hexagonal BN, Be(B)–N(B) center, at the measured lattice, charge 0, spin 1/2, about Cs symmetry, nucleus: N with 3 B at 1.43 to 1.44 Å, 2.89 Å from the atom with the most spin by DFT-HSE06 → ¹⁴N isotropic hyperfine coupling constant 1.16 MHz, axial part b of the ¹⁴N hyperfine interaction (A∥ = a_iso + 2b) 1.70 MHz, Voronoi spin population of the atom 0.031 electrons, s-orbital spin population in the atom's PAW sphere 0.001 electrons, atomic p spin population ρp (PAW sphere) 0.022 electrons
AlN, Y(Al)–V(Al) center, charge -2, spin 1/2, about Cs symmetry, nucleus: N with 3 Al at 1.80 to 1.82 Å, 3.44 Å from the atom with the most spin, mean of 2 alike by DD-PBE0 on HSE06 geometries → ¹⁴N isotropic hyperfine coupling constant 1.48 MHz, axial part b of the ¹⁴N hyperfine interaction (A∥ = a_iso + 2b) 0.93 MHz, quadrupolar coupling constant CQ for nitrogen-14 -0.64 MHz, Voronoi spin population of the atom 0.016 electrons